Computed values

Formula & Symmetry & Functional & Lowest optical phonon at the zone centre (negative if imaginary) [cm⁻¹] \\
\hline
Ge4NiPt3 & Pm & PBEsol & 65.10 \\